[transition-state theory on rev-vdW-DF2//r2SCAN+rVV10] clean Mo(110), Si(NCO)4 adsorbed on a full inhibitor layer of aniline (bound by aniline → C6H6N* + ½ H2; 2.6 per nm²), 1.54 nm² cell (remark: not checked against measurements; with estimated vibrations): Arrhenius activation energy Ea,des for desorption of the intact molecule, T = 250 °C = 0.53 eV, log10 of the molecular desorption rate constant in s⁻¹ at 150 °C = 11.4, log10 of the molecular desorption rate constant in s⁻¹ at 250 °C = 12.6